{"formula": "aluminium nitride (AlN)", "case": "boron substituting for aluminum adjacent to zirconium substituting for aluminum, charge -1, Cs symmetry", "xc": "RPBE at r2SCAN's lattice", "bond length B-N (the shortest at the defect) [Å]": 1.455}
{"formula": "magnesium monoxide (MgO)", "case": "boron substituting for magnesium adjacent to nitrogen substituting for oxygen, charge -2, C4v symmetry", "xc": "PBEsol at r2SCAN's lattice", "bond length B-N (at the defect) [Å]": 1.351}